Computed values

According to r²SCAN, polar orthorhombic (Pca21) ZrO2 with Ge on 6.25% of the cation sites and Ti on 6.25% of the cation sites (stress-free, one quasi-random Zr28Ge2Ti2O64 cell) (remark: the polar phase is strongly distorted; linear only in small fields) has an orientationally averaged static dielectric constant, clamped cell of 33.3, an ε_11^S (static, a = long axis) of 20.8, a b-axis static k value at fixed strain of 35.4 and a clamped static relative permittivity along the polar axis c of 43.7.
According to GGA-PBEsol, monoclinic Hf0.5Zr0.5O2 (P21/c) with uncompensated O vacancies on 3.12% of O sites (clamped to the polar phase's (001) plane at -2% biaxial strain, in its own lowest orientation, one quasi-random Hf16Zr16O62 cell) (remark: not checked against measurements) has an orientationally averaged static dielectric constant, clamped cell of 18.9, an out-of-plane static permittivity at fixed strain, long axis along the film normal and twofold axis in plane of 16.0, a tr(ε_∞)/3 of 5.68, a minimum principal static dielectric constant (clamped, constant strain) of 15.8, an intermediate principal static κ at fixed strain of 19.5 and a greatest principal value of the static relative permittivity tensor at zero strain change of 21.3.
At the HSE level, tetragonal P42/nmc ZrO2 co-doped with Al on 6.25% of cation sites and Cl on 3.12% of anion sites (stress-free, one quasi-random Zr30Al2O62Cl2 cell) (remark: the same calculation in r2SCAN+rVV10 missed its lab check; the tetragonal cell is distorted, and is tetragonal only on average) shows an orientationally averaged static dielectric constant, clamped cell of 37.8, a minimum principal static dielectric constant (clamped, constant strain) of 18.3, an intermediate principal static κ at fixed strain of 47.2 and a greatest principal value of the static relative permittivity tensor at zero strain change of 47.9.
At the LDA level, a (001) TiO2/GeO2 SL (anatase) (5 and 1 cation planes in turn, stress-free, space group I-4m2, the ideal anatase cell's axes a ≤ b, single domain at 0 K and fixed strain) (remark: the same calculation in r2SCAN+rVV10 missed its lab check) shows a mean static dielectric constant ε_0 of 31.5, an out-of-plane ε_s of 19.8, an ε_s along a of 37.4, an ε_b(0) of 37.4 and a static relative permittivity along the c axis of 19.8.
According to GGA-PBEsol, calcium and niobium co-doped HfO2, monoclinic P21/c polymorph, 6.25% and 12.5% of cation sites respectively (stress-free, one quasi-random Hf26Nb4Ca2O64 cell) has an orientationally averaged static dielectric constant, clamped cell of 19.7, a minimum principal static dielectric constant (clamped, constant strain) of 15.9, an intermediate principal static κ at fixed strain of 20.6 and a greatest principal value of the static relative permittivity tensor at zero strain change of 22.6.
At the r²SCAN level, tetragonal (P42/nmc) ZrO2 with Pr on 18.8% of the cation sites and compensating vacancies on 4.69% of the O sites (stress-free, one quasi-random Zr26Pr6O61 cell) (remark: the same calculation in r2SCAN+rVV10 missed its lab check; the tetragonal cell is distorted, and is tetragonal only on average; nearer to cubic than to tetragonal) shows an orientationally averaged static dielectric constant, clamped cell of 32.9, a minimum principal static dielectric constant (clamped, constant strain) of 28.5, an intermediate principal static κ at fixed strain of 31.7 and a greatest principal value of the static relative permittivity tensor at zero strain change of 38.5.
At the HSE level, Mg/Mo co-substituted Pca2₁ HfO2 (Mg on 3.12% of cation sites, Mo on 3.12% of cation sites) (stress-free, one quasi-random Hf30MgMoO64 cell) shows an orientationally averaged static dielectric constant, clamped cell of 22.6, an ε_11^S (static, a = long axis) of 19.3, a b-axis static k value at fixed strain of 24.0 and a clamped static relative permittivity along the polar axis c of 24.5.
At the r²SCAN+rVV10 level, Be-doped monoclinic HfO2 (P21/c) with Be on 3.12% of cation sites and charge-compensating vacancies on 1.56% of O sites (clamped to the polar phase's (111) plane at -2% biaxial strain, in its own lowest orientation, one quasi-random Hf31BeO63 cell) (remark: not checked against measurements; the monoclinic phase is strongly distorted) shows an orientationally averaged static dielectric constant, clamped cell of 20.2, an ε_r,⊥ (static, clamped), long axis ~55° and twofold axis ~55° to the film's normal, normal within its acute angle of 20.3, a tr(ε_∞)/3 of 4.52, a minimum principal static dielectric constant (clamped, constant strain) of 15.0, an intermediate principal static κ at fixed strain of 19.9 and a greatest principal value of the static relative permittivity tensor at zero strain change of 25.7.